Computed values

tin(IV) oxide (Pbca), biaxial ε$_∥$ = +1%, (001) plane; rigid-ion Morse (force field) (remark: doubtful: this method may have relaxed the cell to another structure than the given one; without LO-TO splitting); highest zone-center phonon: 813 cm-1 [observed: unstrained SnO2 (rutile, P42/mnm): highest zone-centre phonon 776 cm⁻¹ (B2g Raman)]